Simulation summary

Within hybrid DFT (HSE06), tetragonal (P42/nmc) ZrO2 with Mg on 3.12% of the cation sites and Ta on 6.25% of the cation sites (stress-free, one quasi-random Zr29Ta2MgO64 cell) (remark: not checked against measurements) is found to have a mean electronic dielectric constant of 4.72. A Zn atom (neighbours O at 1.89, 1.94, 1.95 and 1.99 Å; nearest metal Zn at 2.90 Å; 2.52 Å from the defect) at interstitial H (charge +1; as a hydroxyl; nearest metals In at 2.4 Å, Zn at 2.5 Å, Zn at 2.6 Å, In at 2.6 Å and Ga at 2.7 Å) in am-InGaZnO4 was studied in DFT (r2SCAN) (remark: such values missed their lab check; a learned potential made the glass; the sign means little, as η is near 1), where its ⁶⁷Zn NQCC (C_Q) equals -16.9 MHz and its ηQ equals 0.91. Within PBEsol ΔSCF on HSE06 geometries, an O atom (bonded to 4 Hf at 2.10 to 2.45 Å; 2.4 Å from the defect's centre; 2.5 Å into the monoclinic HfO2 from the interface) at an O vacancy (charge +1; spin moment 1 μB; 1.5 Å into the monoclinic HfO2 from the interface) in a stack of monoclinic HfO2(001) slab supported on non-crystalline SiO2 (remark: atoms' shifts narrowly missed their lab check; one small model of the interface; the mean of any spin-split line) is found to have an O 1s BE shift vs. the mean BE inside defect-free m-HfO2 of 0.70 eV. COOH adsorbed on the (110) facet of Al3Ta with Al as the terminating layer was studied in rev-vdW-DF2 (remark: this method missed its lab check), where its energy of formation from H2O(g), CH4(g) and H2(g) equals 1.18 eV. Within PBEsol on HSE06 geometries, Al on Si's site next to N on Si's site in diamond cubic Si [Fd-3m] (charge -1, spin 1/2, about Cs symmetry, nucleus: Si with 3 Si at 2.33 Å, with the most spin) (remark: the isotropic part lacks core polarization) is found to have a ²⁹Si isotropic hyperfine coupling constant of -175 MHz and a ²⁹Si anisotropic hyperfine parameter b (with A∥ = a + 2b) of -44.2 MHz. the gas-phase dissociation tBuSH → StBu + H (parent molecule: tert-butanethiol) was studied in PBE0-D3(BJ)//ωB97X-D3(BJ) (remark: not checked against measurements), where its D_0 equals 3.61 eV. Within ωB97X-D3(BJ), the gas-phase abstraction Rh(C2H4)2(acac) + OH → Rh(CH3C(O)CHC(CH2)O)(C2H4)2 + H2O (acac: acetylacetonate) is found to have a ΔrS(298 K, 1 bar) of 7.5 J/(mol K) and a vibrational zero-point term in ΔrH of -1.3 kJ/mol. SiHOH* → SiOH* + H* on W(110) was studied in optB88-vdW//rev-vdW-DF2 (remark: the same calculation in rev-vdW-DF2 missed its lab check), where its forward barrier Ea,fwd, referenced to the adsorbed reactant equals 0.05 eV.